{"compound": "beta-gallium sesquioxide", "space_group": "C2/m, #12", "system": "fluorine-for-oxygen substitution, O site, CN = 3, incl. 2 Ga_oct, q = +1", "method": "PBEsol (partly with r²SCAN force constants) + T-matrix", "remark": "not checked against measurements; the defect's scattering is probably a little low; a charged defect's resonance can depend on the cell's size", "lowest phonon resonance frequency (sharp or broad resonance) in the scattering phase shifts [THz]": 6.5}